Ru2Al3 (I4/mmm), antimony dopant on a ruthenium site, sublattice concentration 1/10 by GGA-PBEsol (remark: doubtful: the average over energy may be far from the value at the Fermi level itself, and can even change the other way) → near-Fermi-level density of states (DOS, window half-width ≈ 0.4 eV) 0.300 states/eV per atom
MnWN2 (P63/mmc), neutral W vacancy, 32-atom cell, from the pure elements by GGA-PBEsol → formation enthalpy 2.0 eV
MnAl (P4/mmm) by mBEEF → magnetic moment per atom 1.3 Bohr magnetons per atom
ZrFe2Si (Fm-3m) by PBEsol+DMFT → largest paramagnetic-state d-shell local moment at long times 0.000 μB, instantaneous d-shell moment (maximum over sites) 1.611 μB
VNICl3 (P-1), atomically thin sheet, 2-layer-thick film by rev-vdW-DF2 → electron affinity (EA) 5.4 eV
Y4Zn3Ga (R-3m) by HSE06 → near-Fermi-level density of states (DOS, window half-width ≈ 0.4 eV) 0.598 states/eV per atom
CaLa2CoBi (P4/mmm), neutral bismuth self-interstitial, periodic cell with 30 atoms by rMS-RPBEl → near-Fermi-level density of states (DOS, window half-width ≈ 0.4 eV) 0.602 states/eV per atom
MoAlB4 (Immm), sulfur dopant on a boron site, sublattice concentration 1/16 by PET-MAD-S 1.6 (machine-learned potential) → substitution energy E_sub 3.8 eV
ZrIr2Si(001) slab (Cmcm), 3.4-Å-thick slab by GGA-PBEsol → WF 4.5 eV
CaMgIn(100) slab (P4/nmm), 17.8-Å-thick slab by HISS → theoretical energy gap 0.0 eV
Ga3Se4 (P-43m) by GGA-PBEsol → a 5.597 angstrom
triclinic CuWO4(100) slab, 4.6-Å-thick slab by AM05 (remark: not the ground state; doubtful) → WF 4.7 eV
Ga4Al2N3P3 (P2), silicon dopant on an aluminum site (site 1 of 2), sublattice concentration 1/8 by r²SCAN → substitution energy E_sub 1.1 eV
MoPAs (C2/m), (110) surface, 5.9 Å film by r²SCAN+SOC → WF 4.8 eV
Sn3Ge3Si2 (Pm), phosphorus dopant on a tin site (next to 2 Ge, 1 Si and 1 Sn), sublattice concentration 1/12 by GGA-PBEsol → near-Fermi-level density of states (DOS, window half-width ≈ 0.4 eV) 0.167 states/eV per atom
Co3GaN (R-3m) by r²SCAN → near-Fermi-level density of states (DOS, window half-width ≈ 0.4 eV) 0.413 states/eV per atom, degree of spin polarisation around EF -45.75 %, largest single-site spin moment (m_max) 1.086 μB
Ti2Ir (I4/mmm) by mBEEF (remark: doubtful: it includes the strain energy of another functional's geometry) → enthalpy of formation -0.8 eV/atom
Zr3N4 (R-3m), phosphorus dopant on a nitrogen site (3-fold site), sublattice concentration 1/28 by LDA (remark: doubtful: it includes the strain energy of another functional's geometry) → substitution energy E_sub 2.5 eV
Hf2S3Se (P21/m), atomically thin sheet, 1 ML by HSE06+D3 → VBM depth below vacuum 6.6 eV
V3Mn4Ga (Pmmm) by r²SCAN (remark: doubtful) → a 3.041 angstrom, unit-cell parameter b 4.223 angstrom, c-axis lattice parameter 8.453 angstrom
Sc3Ru2IrAl3 (P-62m), neutral Ru vacancy, 27-atom cell, from the pure elements by HSE06 (remark: doubtful: it includes the strain energy of another functional's geometry) → formation enthalpy 1.1 eV
thortveitite (Sc2Si2O7) (C2/m) by HSE06 → theoretical largest gap near EF 6.368 eV, theoretical HOMO-LUMO gap 6.368 eV
HfMoPt4Si6 (Pm) by HSE12s → near-Fermi-level density of states (DOS, window half-width ≈ 0.4 eV) 0.224 states/eV per atom
Nb3Se5 (P1), chlorine dopant on a selenium site (site 4 of 10), sublattice concentration 1/30 by HSE06 (remark: doubtful: it includes the strain energy of another functional's geometry) → substitution energy E_sub 0.7 eV